* MgGe2PbO5 [P3m1, no. 156], under 1 GPa pressure: rVV10 atomic volume 14.7 Å³/atom